Computed values

* CdAg₂SiTe₃Se [No. 1], temperature: 300: r2SCAN+rVV10 lattice thermal conductivity along [001] at 300 K obtained by solving the BTE with r2SCAN force constants 0.39 W/(m K)
* AlGa₃N₄ [No. 31], temperature: 300: r2SCAN meta-GGA lattice thermal conductivity along [001] at 300 K obtained by solving the BTE with r2SCAN force constants 135.50 W/(m K), r2SCAN isotope effect P = (κ_pure − κ_nat)/κ_nat on the lattice thermal conductivity at 300 K 7.1 %
* Al₂MgGeN₄ [No. 31], temperature: 300: r2SCAN meta-GGA lattice thermal conductivity along [001] at 300 K obtained by solving the BTE with r2SCAN force constants 91.90 W/(m K)
* AlCdSbTe [No. 31], temperature: 300: r2SCAN+rVV10 lattice thermal conductivity along [001] at 300 K obtained by solving the BTE with r2SCAN force constants 5.10 W/(m K)
* K₁₂Rb₂Se₇ [No. 148], temperature: 300: r2SCAN meta-GGA lattice thermal conductivity along [001] at 300 K obtained by solving the BTE with r2SCAN force constants 1.57 W/(m K)
* AlCdSbSe [No. 24], temperature: 300: r2SCAN+rVV10 lattice thermal conductivity along [001] at 300 K obtained by solving the BTE with r2SCAN force constants 1.71 W/(m K)
* Cd3BeS4 [Pmn21], temperature: 300: r2SCAN meta-GGA lattice thermal conductivity along [001] at 300 K obtained by solving the BTE with r2SCAN force constants 6.22 W/(m K)
* Mg₃TeSe₂ [No. 15], temperature: 300, grain: 20: r2SCAN meta-GGA lattice thermal conductivity along [001] at 300 K obtained by solving the BTE with r2SCAN force constants 1.90 W/(m K)